Simulation summary

Calculations on a surface Ge atom (bonded to 3 Ge, and to N of the adsorbate; 0.3 Å below the adsorbate-free surface's top heavy atom) beside reacted Ta(NMe2)5 (split into C8H24N4Ta (on Ge) and C2H6N (on Ge)) on bare Ge(100), with buckled dimers (p(2×2)) (coverage 0.78 per nm²) with r2SCAN on r2SCAN+rVV10 geometries (remark: other products may be lower) yield a net Bader charge of the germanium atom in the ground state of 0.49 e and a Bader charge on Ge in the core-hole state, including the charge of the hole of 0.26 e.

Calculations on a surface Ge atom (bonded to 3 Si, and to Si of the adsorbate; 0.5 Å below the adsorbate-free surface's top heavy atom) beside reacted SiF4 (split into F3Si (on Ge) and F (on Si)) on bare Si0.5Ge0.5(100), with buckled dimers (p(2×2)) (coverage 0.82 per nm²) with r2SCAN on r2SCAN+rVV10 geometries (remark: one random arrangement of the alloy; other products may be lower) yield a net Bader charge of the germanium atom in the ground state of -0.37 e and a Bader charge on Ge in the core-hole state, including the charge of the hole of -1.17 e.